Co₃Al₂ in R3̄m, no. 166 by optB88-vdW (remark: doubtful: it includes the strain energy of another functional's geometry) → ΔH_f -0.29 eV/atom